formula; symmetry; system; theory; remark; result
α-boron suboxide; -; -; r2SCAN; -; "average frequency weighted by the B partial VDOS 770 cm-1; average frequency weighted by the O partial VDOS 627 cm-1"
YInS3; P21/m; holes; r²SCAN + spin-orbit coupling; -; "Seebeck coefficient (1e+18 cm⁻³ doping, 600 K) 694 uV/K; Seebeck coefficient (1e+19 cm⁻³ doping, 600 K) 496 uV/K; Seebeck coefficient (1e+20 cm⁻³ doping, 600 K) 301 uV/K; Seebeck coefficient (1e+21 cm⁻³ doping, 600 K) 128 uV/K"
monoclinic cesium carbonate (Cs₂CO₃); P2₁/c; -; HSE06; -; "optical dielectric constant 2.47; real part of the refractive index 1.57; birefringence 0.068; reflectivity below the band gap 0.050; clamped-ion polarisability 9.99 Å³ per formula unit"
Ni3Ti-type ZrPt₃; -; CB electrons; HSE06 + spin-orbit coupling; -; "Seebeck coefficient (1e+18 cm⁻³ doping, 600 K) -1 uV/K; Seebeck coefficient (1e+19 cm⁻³ doping, 600 K) -1 uV/K; Seebeck coefficient (1e+20 cm⁻³ doping, 600 K) -2 uV/K; Seebeck coefficient (1e+21 cm⁻³ doping, 600 K) -2 uV/K"
Mg2SnVO6; P1; -; r²SCAN+U; -; "average frequency weighted by the Mg partial VDOS 332 cm-1; average frequency weighted by the Sn partial VDOS 208 cm-1; average frequency weighted by the V partial VDOS 318 cm-1; average frequency weighted by the O partial VDOS 452 cm-1"
orthorhombic SrSi₆N₈; Imm2; -; r2SCAN; signs depend on the cell's orientation; "EO coefficient r23 -1.06 pm/V; EO coefficient r13 -0.48 pm/V; EO coefficient r33 0.40 pm/V; EO coefficient r42 -0.32 pm/V; EO coefficient r51 0.16 pm/V"
monoclinic SiAs; C2/m; electrons; r²SCAN + spin-orbit coupling; The undoped crystal's own electrons and holes change the coefficient by 10 μV/K or more up to 10¹⁸ per cm³ at 900 K, and the second set's often at heavier doping and lower temperature too. Those values hang on the gap, and on giving electrons and holes the same relaxation time. r2SCAN usually makes a gap too narrow. HSE06 gives these bands a gap of 1.51 eV; "peak thermoelectric power factor per relaxation time at 300 K 24 ×10¹⁰ W/(m K² s); peak thermoelectric power factor per relaxation time at 600 K 67 ×10¹⁰ W/(m K² s); peak thermoelectric power factor per relaxation time at 900 K 110 ×10¹⁰ W/(m K² s)"
NiAs-type cobalt monoantimonide; -; -; r2SCAN; -; "√⟨u_c²⟩ of Co at 298 K 0.067 Å; root-mean-square displacement of cobalt perpendicular to the c axis at 298 K 0.078 Å; √⟨u_c²⟩ of Sb at 298 K 0.076 Å; root-mean-square displacement of antimony perpendicular to the c axis at 298 K 0.068 Å"